Computed values

Crystal; Space group; Method; Result
tetragonal Cs2(UO2)2(SeO4)3; P-42_1m; r2SCAN; "electron density of states mass 28 m_e; effective density of conduction states at 300 K 3.8e+21 per cm³; distance to the next conduction band 0.00 eV; hole mass 32 m_e; hole density of states mass 18 m_e; effective density of valence states at 300 K 2e+21 per cm³"
orthorhombic BaCr2O4; Pmmn; r²SCAN+U; "electron density of states mass 0.94 m_e; effective density of conduction states at 300 K 2.3e+19 per cm³; distance to the next conduction band of its spin 0.08 eV; hole mass 6.2 m_e; hole density of states mass 9.6 m_e; effective density of valence states at 300 K 7.4e+20 per cm³"
Tl5SbO5; Cmc21; r2SCAN; "electron density of states mass 0.95 m_e; effective density of conduction states at 300 K 2.3e+19 per cm³; distance to the next conduction band 0.04 eV; hole mass 2.4 m_e; hole density of states mass 3.0 m_e; effective density of valence states at 300 K 1.3e+20 per cm³"
orthorhombic CeTcH4; Ama2; r2SCAN; "electron density of states mass 5.2 m_e; effective density of conduction states at 300 K 3e+20 per cm³; distance to the next conduction band of its spin 0.02 eV; hole mass 24 m_e; hole density of states mass 19 m_e; effective density of valence states at 300 K 2e+21 per cm³"
rhombohedral TlYO3; R-3; r2SCAN; "electron density of states mass 0.40 m_e; effective density of conduction states at 300 K 6.2e+18 per cm³; distance to the next conduction band 2.29 eV; hole mass 3.2 m_e; hole density of states mass 12 m_e; effective density of valence states at 300 K 1.1e+21 per cm³"
monoclinic CsCO3; P2_1/c; r2SCAN; "electron density of states mass 12 m_e; effective density of conduction states at 300 K 1.1e+21 per cm³; distance to the next conduction band 0.00 eV; hole mass 19 m_e; hole density of states mass 21 m_e; effective density of valence states at 300 K 2.4e+21 per cm³"
HoWO4Cl; C2/m; r2SCAN; "electron density of states mass 1.4 m_e; effective density of conduction states at 300 K 4.1e+19 per cm³; distance to the next conduction band 0.44 eV; hole mass 1.7 m_e; hole density of states mass 9.5 m_e; effective density of valence states at 300 K 7.4e+20 per cm³"
monoclinic SrErF5; C2/c; r2SCAN; "electron density of states mass 0.70 m_e; effective density of conduction states at 300 K 1.5e+19 per cm³; distance to the next conduction band 0.60 eV; hole mass 4.1 m_e; hole density of states mass 3.7 m_e; effective density of valence states at 300 K 1.8e+20 per cm³"